First-principles data

IrFe5 in C2/m, monoclinic was studied in optB86b-vdW, where its N(E) within ~0.2 eV of E_F equals 0.815 states/eV per atom, its spin polarisation of the electronic states near the Fermi level equals 11.41 % and its maximum local spin moment equals 2.562 Bohr magnetons.
Within PET-OMat-S (machine-learned potential), Zn3MgCd2Te6 in P1, triclinic is found to have a G_Hill of 16.78 GPa, a VRH Young's modulus of 43.82 GPa, a highest Γ-point phonon frequency of the simulation cell of 249.0 cm^-1, a mixing enthalpy with respect to Cc CdZn2Te3 and Cc CdMg2Te3 of 3.937 meV/atom, a Voigt-Reuss-Hill Poisson ratio ν_VRH of 0.306 and an aggregate compressional wave velocity V_P of 3.410 km/s.
Within DFT-HSE06, Ag2MgSiSe4 in I-42m, tetragonal (uniaxial strain ∥ [001]: -3%) is found to have a V/N of 25 A^3/atom.
Within DFT-HSE06, ZnTi6Si in P-6m2, hexagonal is found to have a calculated band gap of 0.0 eV.
Cu7Si in Fm-3m, cubic (uniaxial strain ∥ [110]: +0.5%) was studied in DFT-PBEsol, where its V/N equals 11 A^3/atom.
Sr2GeN2F2 in P-3m1, trigonal was studied in TASK, where its m_e* equals 1.15 m₀.
Sr2SeI2 in P-3m1, trigonal (keeping the Sr2TeI2 lattice) was studied in optB88-vdW, where its frequency of the lowest Γ-point optical mode (negative values denote imaginary frequencies) equals 42.89 cm^-1.
Within TM, FeW5 in P4/mmm, tetragonal is found to have a formation energy per atom of 0.1 eV per atom.
Within DFT-PBEsol, TlCdAsSe in R3m, rhombohedral is found to have a C44 of 14.87 GPa, a Voigt-Reuss-Hill Poisson ratio ν_VRH of 0.342, an aggregate compressional wave velocity V_P of 3.287 km/s, a transverse sound velocity v_t of the polycrystalline aggregate of 1.612 km/s and a Debye temperature from elastic constants of 174.8 K.
Within DFT-HSE06, Ga2OsTi in F-43m, cubic is found to have a calculated band gap of 0.0 eV.
CdCs2Te2 in Ibam, orthorhombic was studied in DFT-PBEsol, where its G_Hill equals 5.60 GPa, its VRH Young's modulus equals 14.99 GPa, its Voigt-Reuss-Hill Poisson ratio ν_VRH equals 0.338, its aggregate compressional wave velocity V_P equals 2.191 km/s and its transverse sound velocity v_t of the polycrystalline aggregate equals 1.084 km/s.
ZrKRb2OF5 in I4mm, tetragonal was studied in DFT-PBEsol, where its V/N equals 19 A^3/atom.
TiMnCoSn in F-43m (+3% biaxial strain in the (001) plane, other dimensions held) was studied in DFT-r2SCAN, where its frequency of the lowest Γ-point optical mode (negative values denote imaginary frequencies) equals 200.4 cm^-1.
AlGa3P2Sb2 in Cmm2, orthorhombic was studied in SevenNet-0 (machine-learned potential), where its frequency of the lowest Γ-point optical mode (negative values denote imaginary frequencies) equals 63.06 cm^-1.
Within DFT-HSE06, Mo5Ti3 in Fmmm, orthorhombic is found to have a formation energy per atom of 0.0 eV per atom.
Within DFT-PBEsol, MoTi2B6 in P6/mmm, hexagonal is found to have a calculated band gap of 0.0 eV.